Computed values

With rev-vdW-DF2, we obtain for the band of the C-H stretch of CH bonded to two C and Ir (4 modes per cell) at the reacting site after the step O-H* + Ir(MeCp)(chd) → O-Ir(chd)* + MeCpH (chd = 1,3-cyclohexadiene) on hydroxylated α-cristobalite SiO₂(101) (single silanols, 4.9 OH/nm²) (A_cell = 1.6 nm²) (remark: such values missed their lab check in r2SCAN+rVV10; the product may have lower forms) a harmonic wavenumber (intensity-weighted mean) of 3062 cm-1. Calculations on a gain peak (mostly the Ge-H stretch of GeH bonded to Ge and two Si) in the infrared difference spectrum (after less before, reacting groups only, field normal to the surface, 20 cm-1 line width) of the step PH3(g) → PH2* + H* (at two bonded surface atoms (bare Ge and bare Ge)) on otherwise H-covered Si(110) (1.3 nm² cell) with r²SCAN+rVV10 (remark: the product may have lower forms) yield a harmonic wavenumber of 2062 cm-1. With r²SCAN+rVV10, we obtain for the band of the wag of NH2 bonded to two Hf (2 modes per cell) at the reacting site after the step N-H* + HfCl4 → N-HfCl3* + HCl on aminated monoclinic HfO2(001), with 3.8 bridging NH2 and 3.8 bridging OH per nm² (1.1 nm² cell) (remark: such values missed their lab check in r2SCAN+rVV10; the product may have lower forms) a harmonic wavenumber (intensity-weighted mean) of 798 cm-1 and a harmonic wavenumber with D in place of H of 610 cm-1. With r²SCAN+rVV10, we obtain for the band of the C-C stretch of CH bonded to two C and Ru (mixed with the skeletal bend at CH bonded to two C and Ru; C-C stretch of CH2 bonded to two C; the lower in wavenumber of 2 such; one mode per cell) at the reacting site after the step Ru(chd)(CO)3 → Ru(chd)(CO)2* + CO (chd = 1,3-cyclohexadiene) on β-Si₃N₄(0001) with surface densities of 6.0 nm⁻² for NH₂ and 6.0 nm⁻² for NH (A_cell = 1.5 nm²) (remark: such values missed their lab check in r2SCAN+rVV10; the product may have lower forms) a harmonic wavenumber of 1011 cm-1. With GGA-PBEsol, we obtain for the band of the bend of CH bonded to two C and Ru (the 7th highest in wavenumber of 7 such; 6 modes per cell) at the reacting site after the step RuCp2 → Ru(C5H5)* + C5H5* on clean Ru(0001) surface (A_cell = 1.0 nm²) (remark: such values missed their lab check in r2SCAN+rVV10; the product may have lower forms) a harmonic wavenumber (intensity-weighted mean) of 755 cm-1.